| formula | case | method | remark | result |
|---|---|---|---|---|
| a-InGaZnO4 | O atom (bonded to 2 In, 1 Ga and 1 Zn; 3.77 Å from the defect) at an O vacancy (charge +2; the missing O was bonded to 2 In, 1 Ga and 1 Zn; nearest metals In at 2.3 Å, Zn at 2.4 Å, In at 2.5 Å, Ga at 2.8 Å and Zn at 3.3 Å) | r²SCAN | such values missed their lab check; a learned potential made the glass | quadrupole coupling C_Q of ¹⁷O 1.49 MHz; field-gradient asymmetry η 0.37 |
| amorphous SiO2 surface with an OH density of 4.1 nm⁻² | HfCl4 adsorbed on a full inhibitor layer of 2,2,6,6-tetramethyl-3,5-heptanedione (enol) (bound by Hthd + OH* → C11H19O2* + H2O; 1.4 per nm²), 1.45 nm² of surface per supercell | transition-state theory on optB88-vdW//r2SCAN+rVV10 | not checked against measurements; one patch of a glass that a learned potential made; the reference layer relaxed to a lower form; the slab has a lower form; with estimated vibrations | Arrhenius activation energy of molecular desorption (250 °C) 1.09 eV; log10 of the rate constant of molecular desorption in s⁻¹ (150 °C) 5.2; log10 of the rate constant of molecular desorption in s⁻¹ (250 °C) 7.7; log10 of the rate constant of molecular desorption in s⁻¹ (350 °C) 9.4 |